{"compound": "bismuth palladium selenide BiPdSe", "space_group": "P2_13", "method": "r2SCAN+rVV10", "total magnetic moment per atom [Bohr magnetons per atom]": 0.0}
{"compound": "zinc-blende BeTe(110) surface", "system": "atoms: as cut", "method": "HSE06, as a correction to r2SCAN+rVV10", "ionisation energy calculated with HSE06 [eV]": 5.26, "depth of the HSE06 conduction band minimum below the vacuum level [eV]": 2.58}
{"compound": "Fe2WO6", "space_group": "Pbcn", "method": "HSE06", "maximum local magnetic moment [μB]": 3.98, "μ_0M_s [T]": 0.00, "min(E_non-FM) − EFM [meV per magnetic atom]": -91}
{"compound": "Y3Mg2Pd3 intermetallic", "space_group": "P6_3/mcm", "method": "r2SCAN", "formation enthalpy [eV per atom]": -0.7}
{"compound": "Ca3Cu2Sn2P4", "space_group": "P-3m1", "method": "the study of doping limits (r2SCAN+rVV10, against HSE06's band edges)", "n-type doping limit below the conduction band minimum [eV]": 0.01, "p-type doping limit relative to the valence band maximum [eV]": -1.04}
{"compound": "SrSiP2", "space_group": "C2/c", "method": "DD-r2SCANH with spin-orbit coupling", "calculated band-gap energy [eV]": 1.8}
{"compound": "NdNi4Cu", "space_group": "Cmmm", "system": "(010) surface", "method": "the study of adsorption in HSE06 (starting from r2SCAN's structures)", "Ead of O using HSE06 [eV]": -1.72}
{"compound": "LuFe2Co intermetallic", "space_group": "R-3m", "method": "r2SCAN", "maximum local magnetic moment [μB]": 2.70, "μ_0M_s [T]": 1.18, "magnitude of the spin polarisation of the Fermi-level density of states [%]": 29, "min(E_non-FM) − EFM [meV per magnetic atom]": 103}